Computed values

crystal, space group, system, theory, workfunction [eV]
(110) FeNi₅ surface, Pmmm, 8.0 Å film, DFT-PBEsol, 5.16
(110) GaBi₂ surface, I4/mmm, 13.2 Å film, HSE12s, 4.02